{"compound": "bare TiN(100) vs. a-SiO2, σ(OH) = 4.1 nm⁻²", "system": "initial uptake of pentakis(dimethylamido)tantalum with no inhibitor, 10 Pa precursor partial pressure", "method": "transition-state theory on optB88-vdW//r2SCAN+rVV10 (no better than guessing on published processes)", "remark": "r2SCAN+rVV10 missed its lab check on sticking probabilities; first steps on ideal surfaces, not a film's selectivity; one patch of a glass that a learned potential made; the limits are for a further step that takes 1 s or no time; the slab has a lower form; this approach missed its lab check on selectivity", "lower limit of lg(r_TiN(100)/r_SiO2) at 150 °C": -3.9, "lower limit of lg(r_TiN(100)/r_SiO2) at 250 °C": -7.4, "lower limit of lg(r_TiN(100)/r_SiO2) at 350 °C": -9.7, "upper limit of lg(R_TiN(100)/R_SiO2) at T = 150 °C": 0.0, "upper limit of lg(R_TiN(100)/R_SiO2) at T = 250 °C": -2.6, "upper limit of lg(R_TiN(100)/R_SiO2) at T = 350 °C": -3.6}